Calculated properties

With r²SCAN+rVV10, we obtain for a single Ir adatom on graphene under 3% of biaxial tension a distance to the nearest C atom (at the easiest hop's saddle) of 2.01 Å, a height above the clean surface's outermost atom (at the easiest hop's saddle) of 1.89 Å, a Bader charge (at the easiest hop's saddle) of 0.17 e and a magnitude of its Hirshfeld spin moment (at the easiest hop's saddle) of 0.83 μB.